Calculated properties

[r²SCAN+U] V15Mg8AsO31N (P1): formation energy = -2.6 eV/atom